Simulation summary

Crystal	Case	Functional	Remark	net growth per cycle (GPC) of Mo at 400 °C [atoms/nm²]
thermal ALD of Mo on Mo(110) from MoO2(acac)2, then AlH3(N(CH3)3)	doses: 10 Pa for 2 s then 100 Pa for 10 s, with 5 s purges, acac: acetylacetonate	a mean-field microkinetic model on r2SCAN+rVV10//rev-vdW-DF2 (worse than guessing on published processes)	this model missed its lab check; the model has no sink for the precursor's carbon, so any that stays limits growth; saturation is unsure, as dense layers rebuild the surface; the cycles deposit an excess of the co-reactant's metal, with solid Al2O3 favoured; the co-reactant alone keeps depositing its own metal	0.00